DFT results

1. InGa$_3$BP$_5$ [No. 160], -1.5% biaxial strain in the (11-20) plane: hybrid DFT (HSE06) computed energy gap 0.9 eV